| formula | space group | case | theory | remark | result |
|---|---|---|---|---|---|
| gas-phase dissociative ionization e⁻ + MeCpH → C5H5⁺ (SMILES [C]1=CC=CC1) + CH3 + 2 e⁻ | - | parent molecule: 1-methylcyclopentadiene | r2SCAN-D4//ωB97X-D3(BJ) | a ground state's spin is unsure | thermodynamic threshold (T = 0 K) 12.66 eV |
| Rh (elemental rhodium) | Fm3̄m | isolated 1.1 nm thick (111) slab, 5 atomic layers thick, top surface covered by an ordered nitrogen overlayer at 8 atoms nm⁻², T = 300 K, current ∥ [101̄] | PBEsol on rescaled r2SCAN geometries | not checked against measurements; functionals differ widely on its moments | ballistic conductance normalised to width 22.1 G₀/nm; Sharvin conductance per unit cross section GSh/A 1.57 ×10¹⁵ S/m²; ballistic G/A as a fraction of the bulk value 0.673; ratio of electrical conductivity to that of the bulk for a common constant relaxation time 0.426; ballistic conductance normalised by that of the bare film for the same transport direction 0.820 |
| Mg in place of one Sc atom 0.2 Å below the Al/Sc-terminated Al3Sc(111) surface | - | - | BEEF-vdW on rescaled rev-vdW-DF2 geometries | the same calculation in rev-vdW-DF2 missed its lab check on pure metals | ΔE_sub (Mg from Mg(s), Sc to Sc(s)) 1.37 eV; segregation energy relative to the equivalent site 4.9 Å below the surface (negative if this site is favored) -0.78 eV |
| In-Ga-Zn oxide (amorphous, 2:3:1 metal atomic ratio) | - | O atom (bonded to 2 In and 1 Ga; 3.78 Å from the defect) at interstitial H (charge -1; as a hydroxyl; nearest metals Ga at 2.5 Å, Ga at 2.7 Å, In at 2.8 Å, In at 3.0 Å and Ga at 3.2 Å) | r²SCAN | such values missed their lab check; a learned potential made the glass; it may ionize in a larger cell; metals trap two of the electrons, and in HSE06 such forms are almost never as stable as charge +1 | ¹⁷O quadrupole coupling C_Q (eQV_zz/h) 5.36 MHz; quadrupolar asymmetry parameter ηQ 0.24 |
| initially bare NiSi(010), in the setting Pnma, whose b is the shortest axis, after adsorbing 14.2 F per nm² | - | 1.13 nm² cell | r2SCAN+rVV10 | a rebuilt layer, which a real surface needn't reach; the starting surface has a lower form | electronic work function 6.31 eV; Δφ vs. the unmodified surface 1.52 eV |
| Ti(NH₂)Br₂* → Ti(NH)Br₂* + H* on N/Ti-terminated TiN(100) | - | - | r2SCAN+rVV10//rev-vdW-DF2 | the same calculation in rev-vdW-DF2 missed its lab check | activation barrier relative to the adsorbed reactant 0.99 eV |
| α-aluminum(III) oxide | R3̄c | As_{Al}, defect charge q = 0, n_def = 1 × 10^20 cm^-3, orientation-averaged | HSE06 (partly with r2SCAN force constants) + T-matrix and Boltzmann transport | the same calculation in r2SCAN missed its lab check | κ_lat(200 K) 45.7 W m⁻¹ K⁻¹; κ_lat(400 K) 20.8 W m⁻¹ K⁻¹; κ_lat(600 K) 14.2 W m⁻¹ K⁻¹ |
| N2 on S's site in free-standing monolayer 2H-MoS2 | - | - | r2SCAN+rVV10 | the same atoms are lower as another defect; a lower bound, as the guest's own compounds aren't counted; not checked against measurements | E_form of the neutral defect, Mo-rich, N reference: N₂ gas 1.77 eV; E_form of the neutral defect, S-rich, N reference: N₂ gas 3.16 eV |
| I transfer from adsorbed SiI₃N(C(CH₃)(NCH(CH₃)₂))(CH(CH₃)₂) to the Co/Si-terminated CoSi(100) surface (forming SiI₂N(C(CH₃)(NCH(CH₃)₂))(CH(CH₃)₂)* and I*) | - | - | harmonic transition-state theory on r2SCAN+rVV10//rev-vdW-DF2 | the same calculation in rev-vdW-DF2 missed its lab check on barriers; only an estimate, as no saddle converged; the slab's lower magnetic state isn't used | log10 of the backward rate constant in site⁻¹ s⁻¹ at 300 °C and unit coverages 3.4; log10 of the reaction probability per gas-surface collision at 300 °C 0.0 |
| Ga-doped wurtzite Al₀.₇₅Sc₀.₂₅N with Ga on 16.7% of cation sites | - | (0001) epitaxial film, +2% biaxial strain, alloy modeled by one Al₂₈Sc₁₂Ga₈N₄₈ SQS | r2SCAN+rVV10 | not checked against measurements | a-axis lattice constant 3.292 angstrom; cell length c 4.948 angstrom |
| self-diffusion in bulk Al | - | - | PBEsol | the same calculation in r2SCAN missed its lab check | overall diffusion activation energy (migration plus any defect formation) 1.39 eV |
| monoclinic zirconium(IV) oxide | - | Hᵢ–Hᵢ pair, charge +1, spin 1/2, about C1 symmetry, nucleus: H with 1 O at 0.98 Å and 1 Zr at 2.39 Å, part of the defect, 3.12 Å from the atom with the most spin | r2SCAN on HSE06 geometries | this charge is never the stable one | ¹H isotropic hyperfine coupling constant 0.86 MHz; axial component b of the ¹H hyperfine tensor (with A∥ = a + 2b) 1.15 MHz; Voronoi atomic spin population ρ 0.004 electrons |